First-principles data

According to PET-OMAD-S (machine-learned potential), hexagonal Sn₂GeSi [P6̄m2, no. 187] has an elastic constant C44 of 22.57 GPa, a Poisson's ratio (Hill average) of 0.284, a Vickers hardness (empirical estimate) of 4.025 GPa, a longitudinal speed of sound in a polycrystal of 4.176 km/s, a transverse speed of sound in a polycrystal of 2.292 km/s and an elastic Debye temperature of 251.5 K. According to SevenNet-0 (machine-learned potential), hexagonal Mg₃S₂Te [P6₃mc, no. 186] has an elastic constant C44 of 14.96 GPa, a Poisson's ratio (Hill average) of 0.336, a longitudinal speed of sound in a polycrystal of 4.860 km/s, a transverse speed of sound in a polycrystal of 2.415 km/s and an elastic Debye temperature of 270.6 K. According to PET-OMat-S (machine-learned potential), tetragonal Mo₆CoMn₂Ni₃ intermetallic [P4mm, no. 99] has an elastic constant C44 of 90.69 GPa, a Poisson's ratio (Hill average) of 0.374, a longitudinal speed of sound in a polycrystal of 5.439 km/s, a transverse speed of sound in a polycrystal of 2.438 km/s and an elastic Debye temperature of 345.2 K. According to PET-OMat-S (machine-learned potential), Ti4Ru2NiAl9 [P4mm] has an elastic constant C44 of 83.19 GPa, a Poisson's ratio (Hill average) of 0.301, a longitudinal speed of sound in a polycrystal of 6.531 km/s, a transverse speed of sound in a polycrystal of 3.487 km/s and an elastic Debye temperature of 470.3 K.